Formula  Symmetry  System  Functional  Mean distance from B to 2 O neighbours (for the defect's B) [Å]
MgO  Fm-3m  B on Mg's site next to a vacancy of O, charge 0, Cs symmetry  PBEsol at r2SCAN's lattice  1.507